First-principles data

With optB88-vdW//rev-vdW-DF2, we obtain for SiO adsorbed on Si-terminated NbSi2(10-12) (remark: the same calculation in rev-vdW-DF2 missed its lab check on binding energies) a harmonic free energy of adsorption at 10 Pa (200 °C) of -1.42 eV, a harmonic free energy of adsorption at 10 Pa (300 °C) of -1.17 eV and a harmonic free energy of adsorption at 10 Pa (400 °C) of -0.92 eV.
Calculations on the aqueous equilibrium [Au(H2O)2]⁺ + SO4²⁻ ⇌ [Au(SO4)(H2O)]⁻ + H2O (ligand, in any protonation state: sulfate) with DLPNO-CCSD(T)/CBS//B3LYP-D4 plus ωB97M-V/SMD solvation with no outer waters (remark: the same calculation in ωB97M-V/SMD missed its lab check; the method's mean absolute error on like measurements is 9.5 log units) yield a log10 of the binding constant at 25 °C of 11.3.
With GGA-PBEsol, we obtain for Zn and Zr co-doped wurtzite GaN (25% and 25% of cation sites, respectively) (stress-free, single Ga24Zn12Zr12N48 special quasirandom structure, collective polarization reversal through the hexagonal-BN-like intermediate) (remark: not checked against measurements) a switching barrier of 175.3 meV per formula unit, an energy of the reversed state relative to the start, with the dopants left in place of -2.5 meV per formula unit and a spontaneous polarization (half the charge switched along c) of 111.7 μC/cm².
With r2SCAN+rVV10, we obtain for the etch step (*Si)3SiF + HF(g) → (*Si)2SiF2 + *SiH (HF breaking the Si-Si back bond) on Si(111) with one H on each top Si atom (1.15 nm² surface cell) a zero-point correction to the activation barrier (from the adsorbed state) of -0.14 eV, a zero-point correction to the transition-state energy (relative to the separated reactants) of -0.08 eV, a zero-point correction to the adsorption energy before reaction of 0.07 eV and a zero-point correction to the reaction energy (from the separated reactants to the product) of 0.03 eV.
Calculations on an In atom (neighbours O at 2.16, 2.19, 2.20, 2.21 and 2.24 Å; H at 1.89 Å; nearest metal Ga at 3.09 Å; 1.89 Å from the defect) at interstitial H (charge -1; as H on metal; nearest metals In at 1.9 Å, In at 2.0 Å, Ga at 2.7 Å, Ga at 2.8 Å and Zn at 3.0 Å) in InGaZnO4 quenched into the amorphous state at 3 K ps⁻¹ with HSE06 ΔSCF on r2SCAN geometries (remark: not checked against measurements; a learned potential made the glass; usually not the lowest form at this charge; without the cell's charged background, about 0.2 eV higher per unit of positive charge) yield a core-level In 3d binding-energy shift (relative to its element's mean in the defect-free film) of -0.25 eV.
Calculations on gaseous Co(NH2)2 (name: diamidocobalt) with ωB97M-V without VV10//ωB97X-D3(BJ) (remark: not checked against measurements) yield a mean static electronic polarizability of 7.57 Å³.
Calculations on hexagonal VSi2 (#180) with r²SCAN yield a bulk density of states at the Fermi level of 0.635 states/(eV atom).
With a collision-limit estimate on ωB97M(2)//PBE0-D3(BJ), we obtain for the gas-phase reaction InH2(SiH3) → InH(SiH3) + H (remark: not checked against measurements) a log10 of an upper bound on the high-pressure rate constant in s⁻¹ (200 °C) of -16.7, a log10 of an upper bound on the high-pressure rate constant in s⁻¹ (300 °C) of -11.0 and a log10 of an upper bound on the high-pressure rate constant in s⁻¹ (400 °C) of -7.0.
With TASK, we obtain for interstitial H near the interface of HfO2/SiO2 on Si(110) (0.1 Å into the amorphous SiO2 from interface 3, the second interface of SiO2 with HfO2, bonded to 1 O at charge +1, bonded to 2 Hf at charge -1) (remark: one site in one model; one charge is only metastable; the same calculation in HSE06 missed its lab check) a transition level above valence band of Si (+1/0) of 2.18 eV and a transition level above valence band of Si (0/-1) of -0.68 eV.
With r²SCAN, we obtain for a missing aluminum atom (v_{Al}) in orthorhombic HfAl (#63) (remark: not checked against measurements) a migration volume (along a) of 3.0 Å³, a Vineyard attempt frequency (along a) of 21 THz and a magnitude of the saddle's imaginary frequency (along a) of 4.2 THz.
With PBE0-D3(BJ)//ωB97X-D3(BJ), we obtain for the gas-phase dissociative ionization e⁻ + WO2(NEtMe)2 → WO(NEtMe)2⁺ + O + 2 e⁻ (remark: not checked against measurements) a thermochemical threshold energy at 0 K of 13.25 eV.
With binary-encounter-Bethe (BEB) theory on Hartree-Fock orbitals with an ωB97M-V threshold, we obtain for gaseous SiH3(nBu) (name: butylsilane) (remark: not checked against measurements) a total electron-impact ionization cross section at 12 eV of 0.183 Å², a total electron-impact ionization cross section at 15 eV of 1.51 Å², a total electron-impact ionization cross section at 20 eV of 4.95 Å², a total electron-impact ionization cross section at 30 eV of 10.1 Å², a total electron-impact ionization cross section at 50 eV of 14.1 Å² and a total electron-impact ionization cross section at 70 eV of 14.9 Å².
Calculations on beta-MgAgSb (geometry optimized at the r²SCAN level) with r²SCAN yield a ballistic conductance per area (across the (001) plane) of 0.0943 ×10¹⁵ S/m², a ballistic conductance per area (across the (100) plane) of 0.0993 ×10¹⁵ S/m², a ballistic conductance per area (across the (110) plane) of 0.109 ×10¹⁵ S/m², a ballistic conductance per area (across the (101) plane) of 0.106 ×10¹⁵ S/m² and a ballistic conductance per area (across the (111) plane) of 0.111 ×10¹⁵ S/m².
Calculations on the migration of the cyclic ligand from Sc(cyclo[CCHCHCHCH])* onto the Al/Sc-terminated Al3Sc(111) surface, leaving a bare Sc adatom with optB88-vdW//rev-vdW-DF2 (remark: this method puts whole depositions too far uphill) yield a reaction energy (each species adsorbed separately) of 1.21 eV.
Calculations on an isolated slab with 6 metal-atom layers built from bulk P42/nmc Hf0.5Zr0.5O2 in the (001) orientation (indexed on a 3.6 × 3.6 × 5.2 Å cell, Hf and Zr in alternate planes, with 1 × (3 O replaced by 2 N) on each face per 26 Å² cell) with HSE06 on r2SCAN+rVV10 geometries (remark: not checked against measurements; the film left that phase as it relaxed, and what it became depends on the search; the k-mesh can miss a band edge) yield an ionisation energy (mean of both faces) of 7.59 eV, an electron affinity (mean of both faces) of 3.27 eV and a calculated band gap (counting any surface states) of 4.32 eV.
With HSE06 on r2SCAN geometries, we obtain for a Ga atom (bonded to 4 O; 3.53 Å from the defect) at interstitial H (charge -1; as H on metal; nearest metals Ga at 1.5 Å, Zn at 2.2 Å, Zn at 2.3 Å, Zn at 2.9 Å and Zn at 3.4 Å) in gallium zinc oxide (amorphous, 1 Ga per 2 Zn) (remark: such values missed their lab check; a learned potential made the glass; usually not the lowest form at this charge) a quadrupole coupling C_Q of ⁷¹Ga of -13.7 MHz.
Calculations on cleavage of the Ir(OH)–O bond in gas-phase IrO(OH) with ωB97M-V//ωB97X-D3(BJ) (remark: not checked against measurements; unsure, as CCSD(T) disagrees; includes a large, rough spin-orbit shift) yield a bond dissociation energy at 0 K of 5.56 eV.
Calculations on a free-standing HfO2 slab (parent phase: antipolar orthorhombic Pbca, orientation: (210), cation layers: 5) (orientation given in the axes of a 10.0 × 5.2 × 5.0 Å cell, both faces clean) with r2SCAN+rVV10 (remark: this method missed its lab check) yield a change from the bulk in the spacing between cation layers 1 and 2 (counted from the face with the higher vacuum level) of -10.1 %, a change from the bulk in the spacing between cation layers 2 and 3 (counted from the face with the higher vacuum level) of 3.3 %, a change from the bulk in the spacing between cation layers 3 and 4 (counted from the face with the higher vacuum level) of 5.8 % and a change from the bulk in the spacing between cation layers 4 and 5 (counted from the face with the higher vacuum level) of -16.2 %.
With scalar-relativistic r2SCAN, we obtain for a pair of neutral Al and Os atoms in vacuum (lowest state found, V(r)/(Z_1Z_2e²/4πε_0r)) (remark: not checked against measurements) a screening function (0.25 Å apart) of 0.163, a screening function (0.3 Å apart) of 0.125, a screening function (0.35 Å apart) of 0.0975, a screening function (0.4 Å apart) of 0.0776, a screening function (0.45 Å apart) of 0.0622 and a screening function (0.5 Å apart) of 0.0500.
With ωB97M-V//ωB97X-D3(BJ), we obtain for the fragmentation of gas-phase CoCl2(AsH3)⁺ to AsH3⁺ and neutral CoCl2 (remark: not checked against measurements; a ground state's spin is unsure) a dissociation energy at 0 K of 0.85 eV.
With r2SCAN-D4/SMD//B3LYP-D4, we obtain for Si–N bond cleavage in Si(CH3)2(NH2)-NHSiH3 (a cluster model of SiCN) by HF in aqueous solution (associative pathway, 3 additional explicit waters, etchant concentration 1 mol/L) (remark: this method missed its lab check; probably overstates the barrier, as another protonated group would leave first; ωB97M-V's Si-N barriers are far below those from measured etch rates) a Gibbs energy barrier at 25 °C (largest rise from the reactants or any minimum reached first) of 46.1 kJ/mol and a log10 of the Eyring rate per bond in s⁻¹ (25 °C, 1 mol/L of etchant) of 4.7.
With r2SCAN with half a core hole, we obtain for an O atom (neighbours Zn at 1.86 Å (which has 4 O), Zn at 1.89 Å (4 O), In at 2.08 Å (5 O)) in amorphous In-Ga-Zn oxide (In:Ga:Zn = 1:1:4) (defect-free, quenched sample 4, 1 eV broadening, energy scale calibrated to ZnO's measured peak) (remark: such values missed their lab check; a learned potential made the glass) an onset of the O K-edge absorption (where the cross-section reaches 0.25 Mb) of 531.30 eV, a centroid of the O K-edge absorption (over 528 to 548 eV) of 538.67 eV, a peak energy of the O K-edge absorption (1st of 2 peaks) of 536.9 eV and a peak energy of the O K-edge absorption (2nd of 2 peaks) of 546.3 eV.
Calculations on H2 on the mixed hafnium/nitrogen-terminated HfN (100) surface with rev-vdW-DF2 (remark: the program warned about an electronic state) yield a shortest bond from adsorbate H to surface Hf of 2.32 Å and a H-H bond length within the adsorbate of 0.77 Å.
Calculations on an N atom (in C2H6N; bonded to 2 C, and to Ti of the surface) of the adsorbed product of the step Hf(NMe2)4 → Hf(NMe2)3* + NMe2* on bare TiN (100) substrate (at a coverage of 0.86/nm²) with r2SCAN ΔSCF on r2SCAN+rVV10 geometries (remark: not checked against measurements; the program warned about the relaxation's electronic state; the product may have lower forms) yield an initial-state part of the N 1s shift (relative to N bonded to 2 C and Hf in gaseous Hf(NMe2)4, after adding the adsorbate-free surface's work function) of -0.16 eV.
Calculations on the aqueous conversion of [As(C2H4NO2)(OH)5]⁻ (octahedral, singlet, ligand bound by 1 amine N) to [AsO2(C2H4NO2)(OH)]⁻ (tetrahedral, singlet, ligand bound by 1 amine N) (balanced by liquid water; ligand, in any protonation state: glycinate) with ωB97M-V/SMD//B3LYP-D4 with 12 explicit outer waters and a learned potential's vibrations (remark: not checked against measurements; unsure by about 10 kJ/mol) yield a standard Gibbs energy change at 25 °C of 1.0 kJ/mol.
Calculations on the reaction N-H* + SiI4 → N-SiI3* + HI (first ligand exchange) on β-Si3N4(0001), surface coverage 6.0 NH2 nm⁻² and 6.0 NH nm⁻² (1.50 nm² surface cell) with HSE06-D3(BJ)//r2SCAN+rVV10 (remark: not checked against measurements) yield an adsorption energy before reaction (negative if bound) of -0.72 eV, a reaction energy (from the separated reactants to the separated products) of -0.63 eV, a reaction energy (from the separated reactants to the adsorbed products, before desorption) of -1.19 eV and a desorption energy of the gaseous product of 0.57 eV.
With PBE0-D3(BJ)//ωB97X-D3(BJ), we obtain for Pt(CH2CHCH2)2 + Si2H6 → Pt(CH2CHCH2)(SiH3) + SiH3CH2CHCH2 (silylation, gas phase) (remark: not checked against measurements) a transition-state enthalpy at 298 K (relative to the separated reactants, singlet path, step 1 of 2) of 34.4 kJ/mol.
With r2SCAN+rVV10, we obtain for W-site Zr paired with a neighbouring S vacancy in free-standing ML 2H-WS2 (remark: such values missed their lab check) a transition level above valence band (0/-1) of 0.71 eV, a transition level below conduction band (0/-1) of 1.27 eV, a transition level relative to the vacuum level (0/-1) of -5.25 eV, a transition level above valence band (-1/-2) of 1.69 eV, a transition level below conduction band (-1/-2) of 0.29 eV and a transition level relative to the vacuum level (-1/-2) of -4.26 eV.
Calculations on the aqueous cleavage of the Si-O bond of SiH(SiH3)2-OH (a cluster model of silicon) by HF with H3O⁺ (associative mechanism, 3 additional explicit waters, preformed etchant complex at 1 mol/L) with ωB97M-V/SMD//B3LYP-D4 (remark: this method missed its lab check; the change with temperature is unreliable) yield a Gibbs energy barrier at 80 °C (largest rise from the reactants or any minimum reached first) of 53.0 kJ/mol and a log10 of the Eyring rate per bond in s⁻¹ (80 °C, 1 mol/L of preassociated etchant) of 5.0.
Calculations on one NH3 molecule in a-Si:H with 10 at.% H (H12Si108 model) (most favorable site in one cell, center to nearest glass atom 1.62 Å before insertion, shortest contact after insertion 1.90 Å for N–Si) with r2SCAN+rVV10 (remark: not checked against measurements; a learned potential made the glass; bonds of the glass change) yield a solution energy (from the free gas, negative if bound) of -1.16 eV and a zero-point correction to the solution energy of 0.13 eV.
With PBEsol + Boltzmann transport with a constant mean free path, we obtain for famatinite-type Cu3SbSe4 (geometry optimized at the r²SCAN level) (remark: the same calculation in r2SCAN missed its lab check) an ordinary weak-field Hall coefficient at 295 K (negative if electron-like) (field along a) of 12.9 ×10⁻¹⁰ m³/C, an ordinary weak-field Hall coefficient at 295 K (negative if electron-like) (field along c) of 0.718 ×10⁻¹⁰ m³/C and an ordinary weak-field Hall coefficient at 295 K (negative if electron-like) (averaged over directions) of 8.87 ×10⁻¹⁰ m³/C.
Calculations on the gas-phase dissociative ionization e⁻ + WH2Cl2 → WH2Cl + Cl⁺ + 2 e⁻ with ωB97M-V//ωB97X-D3(BJ) (remark: not checked against measurements) yield a thermochemical threshold energy at 0 K of 17.45 eV.